Simulation summary

- Zr4As3N (Pm-3m): r²SCAN (remark: doubtful: the cell and its end members may not have kept one structure) energy of mixing from ZrN and ZrAs in the Fm-3m structure 379.2 meV/atom
- Co<sub>3</sub>Ni<sub>8</sub> (C2/m): EAM (force field) (remark: without LO-TO splitting) top optical phonon 323 cm-1
- AuSn<sub>5</sub>Sb<sub>4</sub> (I4/mmm): r²SCAN calculated band gap 0.0 eV
- Ru<sub>5</sub>Co (P-3m1), copper dopant on a cobalt site, x_Cu = 12.5%: PBEsol+DMFT largest lasting moment of a d shell in the paramagnet 0.634 μB, largest instantaneous moment of a d shell 1.616 μB
- VMo<sub>3</sub> (Immm): PET-MAD-S 1.6 (machine-learned potential) lowest optical phonon at the zone centre (negative if imaginary) 166.3 cm⁻¹
- (101) ordered Ba<sub>0.8</sub>Ca<sub>0.2</sub>F<sub>2</sub> surface (I4/m), d<sub>slab</sub> = 10.2 Å: HISS+SOC calculated band gap 8.3 eV
- Cr5MoGe2 (P-4m2): r²SCAN volume 12 Å³/atom
- HfTiV<sub>3</sub>Mo<sub>2</sub> (C2/m): HSE12s calculated band gap 0.0 eV
- TiVN (P4/nmm): BEEF-vdW volume 11 Å³/atom
- Al<sub>4</sub>PAsBiSb (Pm): r²SCAN volume 26 Å³/atom
- Ti<sub>4</sub>NbAl<sub>11</sub> (P4mm), neutral vacancy on the titanium sublattice (site 4 of 4), 64-atom supercell, referenced to the pure elements: PBEsol defect formation energy 2.0 eV
- Fe3PdNi6 (P21/m): HSE06 (remark: doubtful: it includes the strain energy of another functional's geometry) energy of formation -0.1 eV/atom
- Ga<sub>4</sub>Al<sub>3</sub>P<sub>7</sub> (Imm2), neutral phosphorus-on-aluminum antisite (site 1 of 2), 28-atom host supercell: HSE06 calculated widest gap near the Fermi level 0.973 eV, calculated gap between filled and empty levels 0.289 eV
- ordered PbSe<sub>0.25</sub>Te<sub>0.75</sub> (C2/m), neutral vacancy on the lead sublattice (site 2 of 5), 48-atom host supercell: r²SCAN mean outward shift of the defect site's first shell of neighbours -0.004 Å, largest shift of a host atom 0.164 Å
- Mg2Zn4S5Se (Cm), neutral S vacancy (site 1 of 5), 36-atom cell, from the pure elements: LDA (remark: doubtful: it includes the strain energy of another functional's geometry) defect formation energy 4.4 eV
- (010) InBiS<sub>2</sub> surface (C2/m), d<sub>slab</sub> = 7.4 Å: HISS calculated smallest direct gap 0.595 eV